At the r²SCAN+rVV10 level, Fe₂PdS₄ (space group No. 87) shows a magnetic moment per atom of 0.0 Bohr magnetons per atom.